First-principles data

r2SCAN meta-GGA run on tetragonal SrCdBi2(102) surface in I4/mmm, no. 139 finished: surface energy γ = 0.49 J/m2
r2SCAN meta-GGA run on rhombohedral Pt2Cu3(01-12) surface in R-3m, no. 166 finished: surface energy γ = 1.82 J/m2